{"compound": "MnFe2Pd", "space_group": "Fm-3m, #225", "method": "r2SCAN", "density [g/cm³]": 8.45, "energy above competing phases [meV/atom]": 382, "cohesive energy [eV/atom]": 4.06, "states at Fermi level [per eV per atom]": 0.84}
{"compound": "CoB", "space_group": "Pnma, #62", "method": "r2SCAN", "plasmonic quality −ε1/ε2 at 450 nm": 0.22, "reflectance at 450 nm [%]": 51, "contrast of the reflectance between polarisations at 450 nm [points]": 18}
{"compound": "AgZnGaTe3", "space_group": "C222_1, #20", "method": "r2SCAN+rVV10", "mean electron mass [m_e]": 0.10}
{"compound": "příbramite (CuSbSe2)", "space_group": "Pnma, #62", "method": "r2SCAN+D4", "density-of-states mass of the electrons [mₑ]": 1.52, "electrons' least distance to the next band, among the states near their edge [eV]": 0.00, "electron mass in the lightest direction [mₑ]": 0.38, "electron mass in the heaviest direction [mₑ]": 0.81, "electrons' distance to the next band at their edge [eV]": 0.00, "density-of-states mass of the holes [mₑ]": 3.28}